DFT results

the reaction SiH3N(CH3)2* → SiH2N(CH3)2* + H* on Ni-terminated δ-Ni2Si(100) (axes b < a < c) precovered with 1.3 iPr-amd per nm², 1.57 nm² cell, iPr-amd: N,N'-diisopropylacetamidinate
functional: RPBE//rev-vdW-DF2
remark: the layer rearranges into a higher form than its reference, and a lower one may exist
energy of the transition state relative to the gas-phase reactant: -0.10 eV

thermal ALD of Al3Ti on Al-terminated Al3Ti(110) from Ti(CH3CH(CH3)O)4, then Al(CH3CH(CH2)CH3)3, doses: 10 Pa for 2 s then 100 Pa for 10 s, with 5 s purges
functional: a mean-field microkinetic model on r²SCAN+rVV10//rev-vdW-DF2 (worse than guessing on published processes)
remark: this model missed its lab check; the model has no sink for the precursor's carbon, so any that stays limits growth; saturation is unsure, as dense layers rebuild the surface; no growth of Al3Ti, with solid TiC favoured; that may be false, as this functional puts deposition too far uphill
net Al growth per cycle (100 °C): 0.00 atoms/nm²
net Ti growth per cycle (100 °C): 0.00 atoms/nm²

vitreous HfSiO4, reaction Si-O + H2 → Si-H + H-O of one molecule with one Si-O bond, reaction at the bond whose TS lies lowest of those examined
functional: r²SCAN+rVV10
remark: barely checked against measurements; a learned potential made the glass; probably about 0.2 eV too low, to judge by coupled cluster on molecules; the search is unsure in glasses with a metal; the attacked bond doesn't fully break
activation barrier (from the molecule's lowest state beside the bond): 1.27 eV

electron-induced dipolar dissociation of gaseous BF2(OH2) into F⁻ and BF(OH2)⁺
functional: CCSD(T)//ωB97X-D3(BJ)
remark: not checked against measurements
thermochemical threshold energy at 0 K: 9.67 eV